At the r²SCAN+rVV10 level, the etch step (*O)SiF3 + HCl(g) + H2O(g) → *OH + H2O(g) + SiClF3(g) (HCl breaking the last Si-O back bond, with H2O as the proton's relay; once the site has reacted with 2 HF) on SiO2(101) surface in the α-cristobalite phase with a silanol number of 4.9 OH/nm² (single silanols) (A_cell = 1.63 nm²) (remark: a proton is already shared or passed in the adsorbed state) shows a zero-point correction to the co-adsorption energy of both molecules before reaction of 0.23 eV.

According to PBE0-D3(BJ)//ωB97X-D3(BJ), the reactant complex of the gas-phase abstraction Al(CH3CH(CH3)O)(CH3)2 + F → Al(CH3CH(CH3)O)(CH2)(CH3) + HF (doublet state) (remark: not checked against measurements) has an enthalpy at 298 K relative to the separated reactants of -340.7 kJ/mol.

At the r2SCAN level, an O atom (bonded to 1 In and 2 Zn; 3.88 Å from the defect) at an O vacancy (charge 0; the missing O was bonded to 2 In and 1 Zn; nearest metals In at 2.0 Å, Zn at 2.3 Å, In at 2.6 Å, Zn at 2.6 Å and In at 3.0 Å) in amorphous 2:1:3 indium-gallium-zinc oxide (remark: not checked against measurements; a learned potential made the glass; it may ionize in a larger cell; with the core hole its sign may differ) shows an initial-state O 1s binding-energy shift (relative to its element's mean in the defect-free film) of -0.49 eV and an initial-state O 1s binding-energy shift (relative to the same atom without the defect) of -0.05 eV.

According to RPBE//rev-vdW-DF2, the reaction Rh(acac)(cod)* → Rh(cyclo[CH2CH2CHCHCH2CHCHCH])(acac)* + H* on Rh(211) precovered with 11.2 H per nm² (1.78 nm² cell, acac: acetylacetonate, cod: 1,5-cyclooctadiene) (remark: the reactant is unbound in this method, so this means little) has an activation barrier from the adsorbed reactant of 0.68 eV.

At the r²SCAN+rVV10//rev-vdW-DF2 level, the reaction Al(CH3CH(CH2)CH3)3* → Al(CH3CH(CH2)CH3)2* + CH3CH(CH2)CH3* on Al/Cu-terminated θ-CuAl2(101) (remark: the same calculation in rev-vdW-DF2 missed its lab check; the top lies below the separated reactants or products) shows an activation barrier from the adsorbed reactant of -0.02 eV and an energy of the transition state relative to the gas-phase reactant of -1.17 eV.

At the HSE06 level, nitrogen replacing arsenic next to sulfur replacing arsenic in zinc-blende GaAs in F-43m, no. 216 (charge 0, spin 1/2, about Cs symmetry, nucleus: Ga with 1 N at 2.08 Å, 2 As at 2.55 Å and 1 S at 2.72 Å, with the most spin) (remark: this charge is never the stable one; probably depends on the cell's size; the isotropic part lacks core polarization) shows an isotropic ⁶⁹Ga hyperfine coupling a of 2560 MHz and an axial ⁶⁹Ga hyperfine coupling b (A∥ = a + 2b) of 19.0 MHz.

At the rev-vdW-DF2 level, an ordered monolayer of the alkyne C8H6 (R-C≡CH → RCC* + ½ H2, R = phenyl) on bare Ni(111) (4.81 molecules per nm², 2 per cell) shows a mean number of bonds to the surface of 5.5 per molecule and a mean bond length from the molecule's C to the surface's Ni of 1.97 Å.

According to HSE06, oxygen interstitial close to the amorphous Al2O3/amorphous InGaZn4O7 interface (distance to interface 1 = 4.4 Å, in a-Al2O3, CN(Al) = 3 at q = +2, CN(Al) = 4 at q = -2) (remark: one site in one model; the glass itself may hold the carrier; the defect moves or rebonds away from this site; its depth differs with its charge; this method missed its lab check; includes rebonding) has a vertical level above valence band of amorphous InGaZn4O7 (charge +1 to 0) of 2.54 eV, a relaxation energy after the vertical transition (charge +1 to 0) of 1.77 eV and a mass-weighted displacement ΔQ between the charge states (+1/0) of 16.5 amu^½ Å.

At the LDA level, vacancy-compensated Nd-doped Pca2₁ ZrO2, Nd on 6.25% of cation sites and vacancies on 1.56% of O sites (uniform cation-plane-crossing switching path through Pbcm (oxygen crosses), (111) film, ε_biax = +2%, one quasirandom Zr30Nd2O63 cell) (remark: the same calculation in r2SCAN+rVV10 missed its lab check; real films switch at far lower fields) shows an intrinsic coercive field from the path's steepest slope (forward) of 17.5 MV/cm and an intrinsic coercive field from the path's steepest slope (backward) of 16.2 MV/cm.

At the PBEsol ΔSCF on r²SCAN+rVV10 geometries level, a surface O atom (bonded to 2 H and Al; donating 2 H bonds to O; 0.3 Å below the adsorbate-free surface's top heavy atom) beside intact adsorbed acetylacetone (enol) on hydroxylated α-Al2O3(0001) surface with 5.1 terminal and 5.1 bridging OH groups per nm² (at a coverage of 0.73/nm²) (remark: a bond of the surface opens) shows a core-level O 1s binding energy (from the vacuum level of the adsorbate-free surface, calibrated to one measured line) of 539.05 eV and a core-level O 1s binding-energy shift (relative to the substrate's own line) of 2.54 eV.

According to optB88-vdW//rev-vdW-DF2, the reaction Sc(Me-amd)3* → Sc(CH3NC(CH3)NCH2)(Me-amd)2* + H* on Al/Sc-terminated Al3Sc(111) precovered with 2.0 Me-amd per nm² (2.03 nm² cell, Me-amd: N,N'-dimethylacetamidinate) (remark: the same calculation in rev-vdW-DF2 missed its lab check on clean surfaces' barriers; the layer rearranges into a higher form than its reference, and a lower one may exist; any barrier to entering the layer is left out) has an energy of the transition state relative to the gas-phase reactant of -0.15 eV.

At the r²SCAN molecular dynamics level, the N knock-on in BN (hexagonal BN structure, atom with 3 B neighbours, 192 atoms at 0 K, lattice from r2SCAN+rVV10, recoil direction [1 -0.27 -0.73 -0.74] (64° from a bond), passing 0.7 Å from the B atom 4.0 Å along the path, one run with a 29.7 eV recoil) shows a distance of the struck atom from its site (at 2.78 fs) of 0.55 Å, a distance of the struck atom from its site (at 3.91 fs) of 0.77 Å, a distance of the struck atom from its site (at 5.08 fs) of 0.98 Å, a distance of the struck atom from its site (at 8.18 fs) of 1.49 Å, a distance of the struck atom from its site (at 11.67 fs) of 2.00 Å and a distance of the struck atom from its site (at 17.34 fs) of 2.71 Å.